Within r²SCAN+rVV10//rev-vdW-DF2, atomic H adsorbed on Ru(0001) precovered with 1.9 chd per nm² (1.59 nm² cell, chd: 1,3-cyclohexadiene) (remark: the same calculation in rev-vdW-DF2 missed its lab check on clean surfaces; the clean surface's cell may differ in width) is found to have a change in adsorption energy relative to the clean surface (positive = weaker binding) of 0.03 eV. MoCl5 on H-precovered Mo(321) (10.8 H/nm²) (supercell area of 1.11 nm²) was studied in RPBE//rev-vdW-DF2 (remark: the same calculation in rev-vdW-DF2 missed its lab check on clean surfaces; the layer rearranges into a higher form than its reference, and a lower one may exist; it may split as it lands; an adsorbed state may be short-lived), where its change in adsorption energy relative to the clean surface (positive = weaker binding) equals 2.22 eV.